{"compound": "Sr2Zn7", "space_group": "R-3m", "method": "r2SCAN meta-GGA", "400–700 nm absorption cross section per volume of a sphere in water in the small-particle limit [μm²/μm³]": 17, "700–1350 nm absorption cross section per volume of a sphere in water in the small-particle limit [μm²/μm³]": 3.7}
{"compound": "tetragonal Ca₂Pd₃AuSn₄", "space_group": "No. 115", "method": "r2SCAN meta-GGA", "400–700 nm absorption cross section per volume of a sphere in water in the small-particle limit [μm²/μm³]": 33, "700–1350 nm absorption cross section per volume of a sphere in water in the small-particle limit [μm²/μm³]": 4.6}
{"compound": "tetragonal BaAgSe₂", "space_group": "No. 123", "method": "r2SCAN+rVV10", "400–700 nm absorption cross section per volume of a sphere in water in the small-particle limit [μm²/μm³]": 24, "700–1350 nm absorption cross section per volume of a sphere in water in the small-particle limit [μm²/μm³]": 9.9}
{"compound": "cubic YPb₃", "space_group": "No. 221", "method": "r2SCAN meta-GGA", "400–700 nm absorption cross section per volume of a sphere in water in the small-particle limit [μm²/μm³]": 13, "700–1350 nm absorption cross section per volume of a sphere in water in the small-particle limit [μm²/μm³]": 2.8}